* Mo4W3Nb4 (110) (C2/m, no. 12), thickness t = 4.4 Å: r2SCAN meta-GGA near-Fermi-level density of states (DOS, window half-width ≈ 0.2 eV) 1.083 states/eV per atom
* 1T-Ta2CS2 (P-3m1, no. 164): DFT-LDA near-Fermi-level density of states (DOS, window half-width ≈ 0.2 eV) 0.257 states/eV per atom
* SnHf4Se9Te (Cm, no. 8), nanosheet, 1-layer slab: rVV10 near-Fermi-level density of states (DOS, window half-width ≈ 0.2 eV) 0.174 states/eV per atom
* BaNi2Si, (100) film, about 10 Å thick, with Sr for the outermost Ba: optB88-vdW near-Fermi-level density of states (DOS, window half-width ≈ 0.2 eV) 0.551 states/eV per atom
* RuTi2B2 (P4/mbm, no. 127): r2SCAN meta-GGA near-Fermi-level density of states (DOS, window half-width ≈ 0.2 eV) 0.191 states/eV per atom
* Sn2Ti2Sc2O (100) (I4/mmm, no. 139), thickness t = 6.2 Å: r2SCAN meta-GGA near-Fermi-level density of states (DOS, window half-width ≈ 0.2 eV) 1.130 states/eV per atom
* In2Mg2Sr2Ba (11-20) (R-3m, no. 166), thickness t = 7.8 Å: AM05 near-Fermi-level density of states (DOS, window half-width ≈ 0.2 eV) 1.018 states/eV per atom
* GaAuZr, slab model of the (11-20) surface, about 9 Å thick, with copper in place of the outermost gold: HSE06 hybrid DFT near-Fermi-level density of states (DOS, window half-width ≈ 0.2 eV) 0.550 states/eV per atom
* Nb2WMoC4 (P3m1), (11-20) surface, 7.4 Å film: DFT (PBEsol) near-Fermi-level density of states (DOS, window half-width ≈ 0.2 eV) 0.568 states/eV per atom
* Mg2Sc2Cu (I4/mmm), (110) surface, 4.6 Å film: HSE06 hybrid DFT near-Fermi-level density of states (DOS, window half-width ≈ 0.2 eV) 0.624 states/eV per atom
* Zn4Ni2Y, slab model of the (100) surface, thickness ≈ 10 Å, indices referred to the ordered cell, Ag substituted for the outermost Zn: mBEEF near-Fermi-level density of states (DOS, window half-width ≈ 0.2 eV) 0.703 states/eV per atom
* Co2Fe (001) (C2/m, no. 12), thickness t = 7.9 Å: WC near-Fermi-level density of states (DOS, window half-width ≈ 0.2 eV) 1.077 states/eV per atom, DOS spin polarization near E_F -64.62 %, largest local spin magnetic moment μ_spin 2.540 μB